At the LAK on r2SCAN geometries level, an In atom (bonded to 6 O; 2.69 Å from the defect) at interstitial H (charge +1; as a hydroxyl; nearest metals Zn at 2.4 Å, Zn at 2.4 Å, Zn at 2.4 Å, Ga at 2.4 Å and In at 2.7 Å) in amorphous InGaZnO4 of low density (5.53 g/cm³) (remark: such values missed their lab check, which had only other elements; a learned potential made the glass) shows a ¹¹⁵In C_Q of 224 MHz.
According to HSE06 on r2SCAN geometries, an In atom (bonded to 5 O; to 4 O without the defect; 2.70 Å from the defect) at interstitial H (charge -1; as a hydroxyl; nearest metals Zn at 2.4 Å, Zn at 2.4 Å, Zn at 2.5 Å, In at 2.7 Å and In at 3.0 Å) in a-InZnO (In:Zn = 1:1) (remark: such values missed their lab check, which had only other elements; a learned potential made the glass; it may ionize in a larger cell; metals trap two of the electrons, and in HSE06 such forms are almost never as stable as charge +1) has a ¹¹⁵In C_Q of 157 MHz.
At the LAK on r2SCAN geometries level, an In atom (bonded to 5 O; to 6 O without the defect; 2.33 Å from the defect) at an O vacancy (charge +2; the missing O was bonded to 2 In, 1 Ga and 1 Zn; nearest metals In at 2.3 Å, In at 2.3 Å, Zn at 2.5 Å, Ga at 2.9 Å and In at 3.3 Å) in In-Ga-Zn oxide (amorphous, 5:1:3 metal atomic ratio) (remark: such values missed their lab check, which had only other elements; a learned potential made the glass; the structure isn't a minimum in HSE06; includes a lasting rearrangement of the glass) shows a ¹¹⁵In C_Q of 214 MHz.
According to LAK on r2SCAN geometries, an In atom (bonded to 4 O at 2.04 to 2.19 Å) in In-Ga-Zn oxide (amorphous, 3:1:2 metal atomic ratio) (no defects, quench #5) (remark: such values missed their lab check, which had only other elements; a learned potential made the glass) has a ¹¹⁵In C_Q of 290 MHz.
At the LAK on r2SCAN geometries level, an In atom (bonded to 6 O at 2.13 to 2.38 Å) in a-InGaO (In:Ga = 3:1) (no defects, quench #1) (remark: such values missed their lab check, which had only other elements; a learned potential made the glass) shows a ¹¹⁵In C_Q of -226 MHz.
According to LAK on r2SCAN geometries, an In atom (with a share of the trapped electrons; neighbours O at 2.18, 2.21, 2.27 and 2.55 Å; nearest metal In at 2.73 Å; 3.71 Å from the defect) at an O vacancy holding one H (charge -1; as H on metal; the missing O was bonded to 3 In and 1 Zn; nearest metals Zn at 1.6 Å, In at 2.1 Å, In at 2.2 Å, In at 3.6 Å and In at 3.7 Å) in In-Ga-Zn oxide (amorphous, 4:1:1 metal atomic ratio) (remark: such values missed their lab check, which had only other elements; a learned potential made the glass; it may ionize in a larger cell; metals trap two of the electrons, and in HSE06 such forms are almost never as stable as charge +1; includes a lasting rearrangement of the glass) has a ¹¹⁵In C_Q of -353 MHz and a η_Q of 0.77.
According to HSE06 on r2SCAN geometries, an In atom (bonded to 6 O; to 5 O without the defect; 2.79 Å from the defect) at interstitial H (charge -1; as a hydroxyl; nearest metals In at 2.5 Å, In at 2.5 Å, In at 2.6 Å, In at 2.8 Å and In at 2.8 Å) in In2O3 in the amorphous phase (remark: such values missed their lab check, which had only other elements; a learned potential made the glass; it may ionize in a larger cell; metals trap two of the electrons, and in HSE06 such forms are almost never as stable as charge +1; includes a lasting rearrangement of the glass) has a ¹¹⁵In C_Q of 362 MHz.
At the r²SCAN level, an In atom (with a share of the trapped electrons; neighbours O at 2.19, 2.28, 2.39 and 2.47 Å; nearest metal In at 2.80 Å; 2.52 Å from the defect) at interstitial H (charge -1; as a hydroxyl; nearest metals Zn at 2.2 Å, In at 2.5 Å, In at 2.6 Å, Ga at 2.7 Å and Zn at 2.7 Å) in In-Ga-Zn oxide (amorphous, 2:2:1 metal atomic ratio) (remark: such values missed their lab check, which had only other elements; a learned potential made the glass; metals trap two of the electrons, and in HSE06 such forms are almost never as stable as charge +1; includes a lasting rearrangement of the glass; the sign means little, as η is near 1) shows a ¹¹⁵In C_Q of 279 MHz and a η_Q of 0.89.
At the HSE06 on r2SCAN geometries level, an In atom (bonded to 6 O; 3.75 Å from the defect) at interstitial H (charge -1; as H on metal; nearest metals Zn at 1.6 Å, In at 2.0 Å, Zn at 2.8 Å, Zn at 3.5 Å and Zn at 3.6 Å) in amorphous In-Ga-Zn oxide (In:Ga:Zn = 2:1:2) (remark: such values missed their lab check, which had only other elements; a learned potential made the glass; usually not the lowest form at this charge) shows a ¹¹⁵In C_Q of 316 MHz.
According to LAK on r2SCAN geometries, an In atom (bonded to 5 O; 3.96 Å from the defect) at interstitial H (charge -1; as H on metal; nearest metals Zn at 1.8 Å, In at 2.0 Å, In at 2.1 Å, Zn at 3.2 Å and In at 3.3 Å) in amorphous In-Ga-Zn oxide (In:Ga:Zn = 10:1:1) (remark: such values missed their lab check, which had only other elements; a learned potential made the glass; usually not the lowest form at this charge) has a ¹¹⁵In C_Q of 233 MHz.
According to r²SCAN, an In atom (bonded to 5 O; 2.89 Å from the defect) at interstitial H (charge -1; as a hydroxyl; nearest metals Zn at 2.4 Å, Zn at 2.5 Å, Zn at 2.6 Å, Zn at 2.6 Å and Zn at 2.7 Å) in a-InZnO (In:Zn = 1:3) (remark: such values missed their lab check, which had only other elements; a learned potential made the glass; it may ionize in a larger cell; metals trap two of the electrons, and in HSE06 such forms are almost never as stable as charge +1; the sign means little, as η is near 1) has a ¹¹⁵In C_Q of 88 MHz and a η_Q of 0.94.
At the r²SCAN level, an In atom (bonded to 6 O at 2.18 to 2.24 Å) in In-Ga-Zn oxide (amorphous, 5:1:6 metal atomic ratio) (no defects, quench #2) (remark: such values missed their lab check, which had only other elements; a learned potential made the glass) shows a ¹¹⁵In C_Q of 113 MHz and a η_Q of 0.67.